DFT results

With rev-vdW-DF2, we obtain for one antimony atom incorporated substitutionally on the silicon sublattice of tetragonal MoSi2 at 4.5 Å below the Mo/Si-terminated (110) surface (remark: this method missed its lab check on pure metals) a substitution energy of Sb for Si (Sb referenced to gas-phase SbH3 minus 3/2 H2, Si to solid Si) of 0.60 eV. With rev-vdW-DF2, we obtain for one Ir-for-Si substitution 3.0 Å deep in NiSi2(111) with Si termination (remark: this method missed its lab check on pure metals) a reaction energy ΔE for host + Ir(s) → Ir-substituted host + Si(s) of 0.25 eV and a ΔE_seg (this site minus the equivalent site at 4.6 Å depth) of 0.34 eV. Calculations on Ir placed in a single Ti vacancy 4.2 Å below the γ-TiAl(110) surface with Al termination (indices of the four-atom cell) with BEEF-vdW on rescaled rev-vdW-DF2 geometries (remark: the same calculation in rev-vdW-DF2 missed its lab check on pure metals) yield a reaction energy ΔE for host + Ir(s) → Ir-substituted host + Ti(s) of -0.48 eV. Calculations on Cu-site B in amorphous Cu50Ta50 (mean over sites) with r²SCAN (remark: not checked against measurements; a learned potential made the glass; only 2 sites gave a value) yield a substitution energy relative to bulk B and bulk Cu of 0.04 eV. With RPBE on rescaled rev-vdW-DF2 geometries, we obtain for Ni in place of one Ti atom 1.3 Å below the Si-terminated C49-TiSi2(021) surface (axes a < c < b, Ni relaxes off the site) (remark: the same calculation in rev-vdW-DF2 missed its lab check on pure metals; the real surface would probably be partly covered by its own adatoms) a substitutional formation energy referenced to ferromagnetic solid Ni and to solid Ti of 1.72 eV and a ΔE_seg (this site minus the equivalent site at 4.5 Å depth) of -0.62 eV. Calculations on substitutional Ag at a site 4.6 Å below the Mo(100) surface with RPBE on rescaled rev-vdW-DF2 geometries (remark: the same calculation in rev-vdW-DF2 missed its lab check on pure metals) yield a reaction energy ΔE for host + Ag(s) → Ag-substituted host + Mo(s) of 2.11 eV. Calculations on Rh in place of one Ir atom 4.4 Å below the Al/Ir-terminated IrAl(110) surface with r2SCAN+rVV10 on rescaled rev-vdW-DF2 geometries (remark: the same calculation in rev-vdW-DF2 missed its lab check on pure metals) yield a reaction energy ΔE for host + Rh(s) → Rh-substituted host + Ir(s) of -0.19 eV. Calculations on Mg on one N site 2.4 Å below the N-terminated ε-TaN(10-11) surface (Mg relaxes off the site) with rev-vdW-DF2 (remark: this method missed its lab check on pure metals; metastable, as the impurity lies over 1 eV lower away from the site) yield a substitution energy E_sub, Mg on N site, μ_Mg = μ(bulk Mg), μ_N = μ(NH3, gas) − 3/2 μ(H2) of 8.25 eV. Calculations on substitutional Nb at a site 4.7 Å below the Al(111) surface with rev-vdW-DF2 (remark: this method missed its lab check on pure metals) yield a reaction energy ΔE for host + Nb(s) → Nb-substituted host + Al(s) of -1.14 eV. With r2SCAN+rVV10 on rescaled rev-vdW-DF2 geometries, we obtain for a ferromagnetic Ni(100) slab with one Nb-for-Ni substitution 3.4 Å below the surface (remark: the same calculation in rev-vdW-DF2 missed its lab check on pure metals) an energy to replace one nickel atom with niobium, using solid niobium and ferromagnetic solid nickel as reservoirs of -0.28 eV and a ΔE_seg (this site minus the equivalent site at 5.2 Å depth) of 0.09 eV. Calculations on W-site Be in amorphous WSi2 (mean over sites) with r²SCAN (remark: not checked against measurements; a learned potential made the glass) yield a substitution energy relative to bulk Be and bulk W of 1.23 eV. Calculations on Zr in place of one Al atom 2.1 Å below the Al/Ru-terminated RuAl(110) surface with BEEF-vdW on rescaled rev-vdW-DF2 geometries (remark: the same calculation in rev-vdW-DF2 missed its lab check on pure metals) yield a reaction energy ΔE for host + Zr(s) → Zr-substituted host + Al(s) of -0.12 eV and a ΔE_seg (this site minus the equivalent site at 4.2 Å depth) of -0.10 eV. Calculations on Nb substituting for one Al atom at a depth of 4.7 Å in Al-terminated θ-CuAl2(001) with rev-vdW-DF2 (remark: this method missed its lab check on pure metals) yield a reaction energy ΔE for host + Nb(s) → Nb-substituted host + Al(s) of 0.25 eV. Calculations on one In atom filling a single Sc vacancy in the top atomic layer of the Sc-terminated (010) facet of ScSi (axes c < a < b, In relaxes off the site) with RPBE on rescaled rev-vdW-DF2 geometries (remark: the same calculation in rev-vdW-DF2 missed its lab check on pure metals; run without spin, though it may be magnetic) yield a substitution energy of In for Sc (In referenced to gas-phase InH3 minus 3/2 H2, Sc to solid Sc) of -0.07 eV and a ΔE_seg (this site minus the equivalent site at 4.8 Å depth) of -1.14 eV. With RPBE on rescaled rev-vdW-DF2 geometries, we obtain for Sc in place of one Al atom 2.9 Å below the Al-terminated NiAl(100) surface (remark: the same calculation in rev-vdW-DF2 missed its lab check on pure metals; the clean slab may be magnetic) a reaction energy ΔE for host + Sc(s) → Sc-substituted host + Al(s) of 0.36 eV. With rev-vdW-DF2, we obtain for the Ir_Ni defect 1.6 Å beneath the Ni/Si-terminated (010) surface of NiSi (axes b < a < c) (remark: this method missed its lab check on pure metals) an energy to replace one nickel atom with iridium, using solid iridium and ferromagnetic solid nickel as reservoirs of -0.29 eV and a ΔE_seg (this site minus the equivalent site at 5.0 Å depth) of -0.01 eV.